Computed values

HSE gives Al5Be2Si2As9 (No. 21) a calculated smallest direct band-gap energy Eg,dir of 1.68 eV, a calculated electronic band gap Eg with SOC included of 1.57 eV, a ρ_calc of 3.86 g/cm^3 and an E_compound − E_competing phases of 22 meV/atom.
HSE06+D3 gives B2SbAs (I-42d) a calculated smallest direct band-gap energy Eg,dir of 1.53 eV, a calculated electronic band gap Eg with SOC included of 1.38 eV, a ρ_calc of 6.01 g/cm^3 and an E_compound − E_competing phases of 232 meV/atom.
HSE predicts that YLa3S6 (No. 12) has a calculated smallest direct band-gap energy Eg,dir of 2.87 eV and a calculated electronic band gap Eg with SOC included of 2.70 eV.
HSE predicts that ZrRu2Ge (No. 225) has a calculated smallest direct band-gap energy Eg,dir of 0.72 eV, a calculated electronic band gap Eg with SOC included of 0.62 eV, a ρ_calc of 10.11 g/cm^3 and an E_compound − E_competing phases of -147 meV/atom.
HSE predicts that TlGeAsO6 (No. 149) has a calculated smallest direct band-gap energy Eg,dir of 2.75 eV and a calculated electronic band gap Eg with SOC included of 2.37 eV.
HSE gives cubic SnCa2 (No. 225) a calculated smallest direct band-gap energy Eg,dir of 1.20 eV and a calculated electronic band gap Eg with SOC included of 0.93 eV. Measurements on SnCa2 (PbCl2 type, Pnma) find a band gap of 0.9 eV. Measurements on SnCa2 (Pnma) find a band gap of 0.9 eV (298 K).
HSE predicts that β-TeO3 has a calculated smallest direct band-gap energy Eg,dir of 2.95 eV.
HSE gives delafossite CuLaO2 (No. 166) a calculated smallest direct band-gap energy Eg,dir of 3.94 eV and a calculated electronic band gap Eg with SOC included of 3.85 eV.